{"compound": "La2PbI2", "space_group": "R-3m", "system": "sheet, layer count 2", "method": "HSE06+D3", "calculated electronic band gap [eV]": 0.61}
{"compound": "SbAsTe3", "space_group": "Pnma", "method": "HSE06+D3(BJ)", "calculated maximum gap around the Fermi energy [eV]": 0.789, "calculated energy gap between occupied and unoccupied states [eV]": 0.789}
{"compound": "InAl3B4As8", "space_group": "Cm", "system": "neutral antisite aluminum on the arsenic sublattice (site 1 of 8), calculated in a cell of 48 atoms", "method": "PBEsol", "N(E) within ~0.4 eV of E_F [states/eV per atom]": 0.106}
{"compound": "La2AsSe", "space_group": "I41/amd", "method": "r2SCAN", "average volume per atom [Å³/atom]": 29.1}
{"compound": "LaRhGa4Ge2", "space_group": "P4/mmm", "method": "PET-OMat-S (machine-learned potential)", "incompressibility [GPa]": 78}
{"compound": "(100) sodium peroxide surface", "space_group": "Immm", "system": "t_film = 12.5 Å", "method": "r2SCAN+D4", "remark": "doubtful: it includes the strain energy of another functional's geometry", "surface energy per unit area [J m-2]": 0.77}
{"compound": "MoPt2Se5Te", "space_group": "Cm", "method": "rev-vdW-DF2", "average volume per atom [Å³/atom]": 22.9}
{"compound": "(101) Mg2GeSe4 surface", "space_group": "I-42m", "system": "t_film = 10.5 Å", "method": "HSE06", "calculated direct band gap [eV]": 3.025, "experimental value": "bulk Mg2GeSe4 (orthorhombic, Pnma): band gap 2.02 eV (single crystal)"}
{"compound": "Cs2NaGaF6", "space_group": "R-3m", "method": "CAM-B3LYP", "calculated maximum gap around the Fermi energy [eV]": 12.13, "calculated energy gap between occupied and unoccupied states [eV]": 12.13}
{"compound": "(100) BeCd3Te4 surface", "space_group": "I-42m", "system": "t_film = 12.5 Å", "method": "WC", "remark": "doubtful: it includes the strain energy of another functional's geometry", "surface energy per unit area [J m-2]": 0.81}
{"compound": "KFeCr2O8", "space_group": "C2/m", "method": "HSE06", "remark": "not the ground state", "calculated maximum gap around the Fermi energy [eV]": 2.891, "calculated energy gap between occupied and unoccupied states [eV]": 2.891, "maximum local spin moment [μ_B]": 4.175}
{"compound": "Ca2PdCuAl4", "space_group": "Amm2", "system": "neutral calcium vacancy (next to 10 Al and 3 Pd), vs. pure elements, 32 atoms/cell", "method": "rev-vdW-DF2", "remark": "doubtful: it includes the strain energy of another functional's geometry", "defect formation enthalpy ΔH_f [eV]": 2.59}
{"compound": "Zr6Sn2O", "space_group": "P4/mnc", "system": "Hf substituting for Zr (13-fold site), 1 in 24", "method": "PBEsol", "substitutional energy [eV]": 0.28}
{"compound": "NaBa2Sr2Ta3O12", "space_group": "Fmmm", "method": "HSE06", "remark": "doubtful: the cell and its end members may not have kept one structure", "NaBa4Ta3O12–NaSr4Ta3O12 mixing energy (Im-3m endmembers as reference) [meV/atom]": 2.149}
{"compound": "In2Ga2N3As", "space_group": "R3m", "system": "(11-20) surface, 7.1 Å film", "method": "rev-vdW-DF2", "ionisation energy [eV]": 5.11}
{"compound": "Chevrel-phase Mo3Te4", "system": "sulfur substituting for tellurium (3-fold site), 1 out of 16", "method": "r2SCAN", "a [angstrom]": 10.31, "lattice constant c [angstrom]": 12.00, "doped-site bond distance d_avg, averaged over the 3 nearest neighbours [angstrom]": 2.409, "per-atom volume change ΔV/V_0 [%]": -0.757}